Computed values

| Crystal | Space group | Theory | 300 K lattice-scattering resistivity in the basal plane [μΩ cm] | 300 K lattice-scattering resistivity along c [μΩ cm] | λ | Electron mean free path λ (300 K) [nm] |
|---|---|---|---|---|---|---|
| trigonal niobium vanadium ruthenium carbide (NbVRuC) | P-3m1 | r2SCAN | 49.84 | 97.68 | 1.095 | 1.732 |